AlGaBeGeN4 in No. 7; r2SCAN meta-GGA; E_form: -0.93 eV/atom
W4ThBaSi4C2 in No. 123; r2SCAN meta-GGA; E_form: -0.30 eV/atom
Nb4Tl2O11 in No. 15; r2SCAN+rVV10; E_form: -2.61 eV/atom
MgB2C in No. 63; r2SCAN meta-GGA; E_form: -0.08 eV/atom
In2TlLiSe4 in No. 166; r2SCAN+rVV10; E_form: -0.82 eV/atom
NiMgO2 in No. 123; HSE06 hybrid DFT; E_form: -2.15 eV/atom
MnPd2 in Pnma; r2SCAN meta-GGA; E_form: -0.45 eV/atom
BiSc4NdSb4 in No. 87; r2SCAN meta-GGA; E_form: -1.09 eV/atom
Ir3Ni2La in No. 191; DFT (PBEsol); E_form: -0.39 eV/atom
Ti31TmC32 in No. 8; r2SCAN meta-GGA; E_form: -0.89 eV/atom
Cu5IrCa6As6 in No. 189; HSE06 hybrid DFT; E_form: -0.87 eV/atom
sodium hyperoxide in No. 63; r2SCAN meta-GGA; E_form: -0.87 eV/atom; vs experiment: NaO2 (Fm-3m): formation enthalpy -61.9 kcal/mol (single crystal, 298 K)